DFT results

With r2SCAN meta-GGA, we obtain for MgVO2 (R-3m, No. 166) a theoretical density of 4.67 g/cc, a formation energy ΔEcp relative to the most competing phases of 17 meV atom⁻¹ and a cohesive energy Ec of 5.62 eV per atom. Calculations on the K2HgO2(001) (I4/mmm)/Rb2HgO2(101) (I4/mmm) heterojunction, lattice match 2 with r2SCAN+rVV10 with HSE06 band edges yield a VBO (K2HgO2 − Rb2HgO2) of 0.109 eV and a CBO (K2HgO2 − Rb2HgO2) of 0.00326 eV. With r2SCAN+rVV10 with HSE06 band edges, we obtain for the RbLuO2(10-14) (R-3m)/KLuS2(0001) (R-3m) heterojunction, lattice match 2 a VBO (RbLuO2 − KLuS2) of -1.38 eV and a CBO (RbLuO2 − KLuS2) of 0.512 eV. Calculations on SiH on ZrSSe with r2SCAN+rVV10 (remark: unreliable, as it has next to no gap) yield an Eb of 8.69 meV Å⁻², a vertical distance between the layers of 2.73 Å and an interface dipole energy of -0.0718 eV. With r2SCAN+rVV10, we obtain for BL MoCu2Se4 a kn of 56.4 GPa/nm, an interlayer shear stiffness of 22.9 GPa/nm and an interlayer distance between facing atomic planes of 2.57 Å. Calculations on a MgTe(10-10) (P6_3mc)/MgB4(100) (Pnma) stack with r2SCAN+rVV10 yield a work of separation W_sep of 0.803 J/m², a shortest interatomic distance across the interface of 2.67 Å and an interface dipole potential of 1.50 eV. With HSE06 with spin–orbit coupling, we obtain for the interface of In0.3125Ga0.6875As0.125Sb0.875 with In0.5Al0.5As0.5Sb0.5, strained to GaSb (001) a CBO (In0.5Al0.5As0.5Sb0.5 − In0.3125Ga0.6875As0.125Sb0.875) of 0.203 eV, a VBO (In0.3125Ga0.6875As0.125Sb0.875 − In0.5Al0.5As0.5Sb0.5) of 0.498 eV, a computed band gap Eg of In0.3125Ga0.6875As0.125Sb0.875 of 0.333 eV and a computed band gap Eg of In0.5Al0.5As0.5Sb0.5 of 1.03 eV. With r2SCAN+rVV10 with HSE06 band edges, we obtain for the NaF(100) (Fm-3m)/Li2Te(110) (Fm-3m) heterojunction, lattice match 4 a VBO (NaF − Li2Te) of -5.15 eV and a CBO (NaF − Li2Te) of 0.763 eV.